disilicon dinitride oxide, recoiling Si atom, sinoite, axes c < b < a, struck atom with 3 N and 1 O bonds, 200-atom supercell at 0 K, kick tilted about 3° from [010], 31° from aiming at a bonded neighbour, straight-line impact parameter 0.9 Å relative to the N atom 1.5 Å ahead by r2SCAN molecular dynamics (remark: not checked against measurements) => excess energy of the relaxed damaged cell over the undamaged cell following a recoil of 51.4 eV 14.33 eV
BN, recoiling N atom, hexagonal BN structure, bonded to 3 B, 192-atom cell at 0 K, at r2SCAN+rVV10's lattice, kicked about 3° off [10-10], 57° from pointing at a bonded neighbour, on a line that passes 0.1 Å from the B atom 2.9 Å ahead, one trajectory after a recoil of 32.6 eV by r2SCAN (remark: not checked against measurements) => E_stored (relaxed defect configuration) 10.12 eV